Calculated properties

Mn2SiO4 (space group Fddd) by r²SCAN+U → net moment 0.00 μB per atom